Calculations on CClPa2 (R-3m) with r²SCAN+rVV10 yield a volumetric mass density of 11.41 g/cm³, a cohesive energy of 6.72 eV/atom and a DOS(EF) of 0.96 per eV per atom.

Experiment gives VS (P63/mmc) a density of 4.89 g/cm³ (hexagonal, theoretical density). Calculations on VS (vanadium(II) sulfide) (P63/mmc) with DFT-r2SCAN yield a volumetric mass density of 4.40 g/cm³, a decomposition energy (negative if stable) of -95 meV atom⁻¹ and a cohesive energy of 5.13 eV/atom.